ordered In₀.₈Ga₀.₂P₀.₂Sb₀.₈ in R3m, no. 160 / PET-OMAD-S (machine-learned potential) / elastic constant C44 19.06 GPa / Poisson's ratio (Hill average) 0.292 / Vickers hardness (empirical estimate) 3.292 GPa / longitudinal speed of sound in a polycrystal 3.666 km/s / transverse speed of sound in a polycrystal 1.986 km/s / elastic Debye temperature 209.0 K
Ag6AsPS8 in Pm, -2.4% uniaxial strain along [100] / HSE06 hybrid DFT / longest distance from S to its first shell of neighbours 2.598 Å / mean transverse strain 0.775 %